Li3WO3F3 (No. 146) by PET-OMat-S+D3(BJ) (machine-learned potential) (remark: without LO-TO splitting) -> top optical phonon 890 cm⁻¹